DFT results

crystal  symmetry  case  theory  result
CuZr2Sc2  I4/mmm  constrained to the Sc2Zr2Ag lattice  r2SCAN meta-GGA  mean distance to the closest neighbouring atom 2.986 Å; average Cu-site bond length (12 nearest neighbors) 2.960 Å
WNaCs2F6  Fm-3m  -  r2SCAN meta-GGA  lowest ω_opt(Γ) (< 0 if imaginary) 47.55 cm^-1
Al3CuRu2  P2/m  -  GGA-PBEsol  atomic volume 13.0 A^3/atom
BaSrCa2O2Te2  P3m1  -  GGA-PBEsol  bulk modulus K 42 GPa